Calculated properties

Ge(100)-(2×1) surface made up of H–Ge–Ge–OH dimers with all OH groups on one side of the row, band of the Ge-O stretch of OH bonded to Ge (2 modes per cell) at the reacting site before the step O-H* + Hf(NEtMe)4 → O-Hf(NEtMe)3* + HNEtMe, in-plane cell area of 1.3 nm² by DFT-PBEsol -> harmonic wavenumber (intensity-weighted mean) 632 cm-1